Calculated properties

LaLuY₂O₆ in P3m1 by DFT-PBE (remark: doubtful: the cell and its end members may not have kept one structure) → energy of mixing from LaYO3 and LuYO3 in the P3m1 structure 21.63 meV/atom